{"formula": "Ca2SCl2", "sg": "No. 164", "xc": "vdW-DF3-opt2", "cell volume per atom [Å3/atom]": 25.2}
{"formula": "Cs4TeHI", "sg": "I4mm", "xc": "PET-MAD-S 1.6+D3(BJ) (machine-learned potential)", "cell volume per atom [Å3/atom]": 45.8}